Calculated properties

* wurtzite AlN, C_i center, charge +3, spin 1/2, about C3v symmetry, nucleus: Al with 4 N at 1.86 to 2.01 Å, 2.45 Å from the atom with the most spin, mean of 3 alike: PBEsol on HSE06 geometries (remark: this charge is never the stable one; a lower, rearranged state exists; the isotropic part lacks core polarization) a_iso(²⁷Al) 27.9 MHz, ²⁷Al dipolar hyperfine coupling b (A_∥ = a_iso + 2b) -0.87 MHz
* corundum (Al2O3), C_O-N_O associate, charge +1, spin 1, about C1 symmetry, nucleus: Al with 5 O at 1.86 to 1.99 Å and 1 C at 2.02 Å, 2.02 Å from the atom with the most spin: DD-PBE0 on HSE06 geometries (remark: the ground state is unsure; the isotropic part lacks core polarization) a_iso(²⁷Al) 64.2 MHz, ²⁷Al dipolar hyperfine coupling b (A_∥ = a_iso + 2b) 7.34 MHz